Simulation summary

WO3(001) (monoclinic, clean surface), ordered monolayer of the thiol C12H26S (R-SH → RS* + H*, R = dodecyl, H* on a surface anion)
functional: r2SCAN+rVV10 on rev-vdW-DF2 geometries
remark: this kind of calculation missed its lab check; at one density or more, protons moved, so the layer isn't quite the equation's product
surface density that minimises the energy per molecule, of the two values 1.84 and 3.69: 3.69 molecules/nm²

clean TiN(100), ordered monolayer of the phosphonic acid C4H11O3P (R-PO(OH)2 → RPO3H* + ½ H2, R = butyl)
functional: BEEF-vdW on rev-vdW-DF2 geometries
remark: this kind of calculation missed its lab check
most favourable monolayer density in terms of energy per molecule (of 3.2, 3.74 and 4.48): 3.20 molecules/nm²